Calculated properties

Formula, Space group, Case, Functional, Remark, Result
Ti3Ta2C4, P-3m1, (01-14) surface, r2SCAN meta-GGA, -, surface energy 2.33 J/m²
Mg₂VO₃, P3̄m1, "temperature: 300, mass of: O, mass: 21.9", "Boltzmann equation in r2SCAN, with O's mass set to 21.9", without scattering by spins, "lattice thermal conductivity along b at 300 K by the Boltzmann equation in r2SCAN, with one element's mass changed 40.87 W/(m K); lattice thermal conductivity along c at 300 K by the Boltzmann equation in r2SCAN, with one element's mass changed 28.28 W/(m K)"
La5Pb3P, P63/mcm, -, r2SCAN meta-GGA, -, density 7.55 g/cm³; energy above competing phases -6 meV/atom; cohesive energy 4.57 eV/atom; states at Fermi level 0.16 per eV per atom
NbVCo, Amm2, -, "r2SCAN, for the best-conducting or the mean polarisation", -, energy of the lowest plasmon for the best-conducting or the mean polarisation 9.97 eV
GeSb2Te4, R3m, -, r2SCAN+D4, -, volume 31.5 Å³ per atom
Y4Ir7Ga6, Im-3m, -, r2SCAN meta-GGA, -, bulk modulus 157 GPa
ordered CaHg₀.₅Zn₀.₅S₂ (110) surface, I4̄2m, -, r2SCAN+rVV10, -, surface energy 0.55 J/m²
Nb4Ni4Si7, I4/mmm, -, "r2SCAN, for the best-conducting or the mean polarisation", above a zero of ε1 at 0.31 eV that is too damped to count, energy of the lowest plasmon for the best-conducting or the mean polarisation 20.62 eV
LiNiCoF₆, P4₂nm, -, "PBEsol+U, on the structure from r2SCAN+U, of the electrons alone, at long wavelengths", -, birefringence 0.016; refractive index 1.746
BiGaTe, Pnma, -, r2SCAN+rVV10, -, bulk modulus 29 GPa
Ta6C3N, R3, (2-1-13) surface, r2SCAN meta-GGA, -, surface energy 2.76 J/m²
V₃Zn, Cmmm, -, "Meep, on r2SCAN", -, wire-grid extinction ratio at 248 nm 25.8 dB; wire-grid transmittance at 248 nm 55 %
RaCaF₄ (010) surface, Cmc2₁, -, r2SCAN+rVV10, -, surface energy 0.51 J/m²
DyIr₂Si₂, P4/nmm, -, "phonons alone in r2SCAN, at 300 K", -, mean free path of electrons at 300 K in r2SCAN 4.0 nm
Zr₃AlO, Cmcm, -, r2SCAN meta-GGA, -, "resistivity at 300 K of a square wire 8 nm wide in r2SCAN, with any correction for spin-orbit coupling 25.0 μΩ cm; Drude lifetime of the electrons at 300 K 9.76 fs; phonon-limited resistivity at 77 K by Ziman's formula in r2SCAN, with any correction for spin-orbit coupling 4.96 μΩ cm; plasma energy in r2SCAN 3.61 eV; rise of the phonon-limited resistivity with temperature at 300 K in r2SCAN, with any correction for spin-orbit coupling 0.382 % per K; ratio of the highest to the lowest resistivity by direction in r2SCAN, with any correction for spin-orbit coupling 6.73"
caesium ozonide, P2₁/c, -, r2SCAN meta-GGA, -, density 3.67 g/cm³; energy above competing phases 55 meV/atom; cohesive energy 2.95 eV/atom